First-principles data

MACE-MPA-0 (machine-learned potential) run on YHSSe (No. 11) finished: formation energy = -1.3 eV per atom
PET-OMat-S (machine-learned potential) run on ordered CuFeTe1.5S0.5 (No. 5) (remark: not the ground state) finished: formation energy = 0.0 eV per atom
DFT-LDA run on HfAuIn (No. 216) finished: formation energy = -0.4 eV per atom
AM05 run on Mg4PdAg (No. 123) finished: formation energy = -0.3 eV per atom
DFT-LDA run on TiSiC2 (No. 115) finished: formation energy = 0.0 eV per atom
optB88-vdW run on ZrTaB4 (No. 71) finished: formation energy = -0.9 eV per atom
DFT (r2SCAN) run on SrNi3ZnAl (P2/m) finished: formation energy = -0.2 eV per atom
MS-B86bl run on Sc3SiN (P4/mbm) finished: formation energy = -1.1 eV per atom